Computed values

ZrPtPb in F-43m, No. 216 by GLLB-SC => average electron effective mass 0.61 m_0